Task: estimate the HSE result for ordered Hg0.5Cd0.5Te (R3m).
Answer: computed energy band gap 0.53 eV

Task: estimate the HSE result for Al4GeO8 (P4_2/nnm).
Answer: computed energy band gap 5.79 eV

Q: What does GW (G₀W₀@r2SCAN) give for TlGeS (P-3m1) (start: r²SCAN)?
A: The computed energy band gap is 0.68 eV.

Q: What does DD-RSH-CAM with spin-orbit coupling give for Cd4InGaAs2S4 (Cm)?
A: The computed energy band gap is 1.43 eV.